Simulation summary

According to r2SCAN, Ti6Zr3CN2 [C2/m] has a lattice constant a of 7.710 Å, a lattice constant b of 8.572 Å, a lattice constant c of 5.600 Å, a density of 5.406 g/cm³, a mean distance to the nearest neighbour of 2.127 Å and a β of the conventional cell of 94.11 °.
According to PBEsol, CoZnTi4N2 [Amm2] (under biaxial strain of +2.4% in the (010) plane) has a lattice constant a of 4.242 Å, a lattice constant b of 2.889 Å, a lattice constant c of 15.87 Å, a density of 5.871 g/cm³, a mean distance to the nearest neighbour of 2.161 Å and a shortest distance from Ti to its first shell of neighbours of 2.019 Å.
At the r2SCAN level, CsMg4P2As [P4/mmm] shows a lattice constant a of 4.406 Å, a lattice constant c of 10.66 Å, a density of 2.943 g/cm³ and a mean distance to the nearest neighbour of 2.732 Å.
According to r2SCAN, Sc3N2 [C2/m] has a lattice constant a of 5.562 Å, a lattice constant b of 3.211 Å, a lattice constant c of 7.920 Å, a density of 3.825 g/cm³, a mean distance to the nearest neighbour of 2.198 Å and a mean distance from Sc to its 3 nearest neighbours of 2.214 Å.